Simulation summary

CsAs₃O₈ [C2/c]
functional: r2SCAN+rVV10
ρ: 4.64 g/cc
energy above the lowest-energy combination of other phases: -55 meV/atom
cohesive energy Ec: 4.24 eV atom⁻¹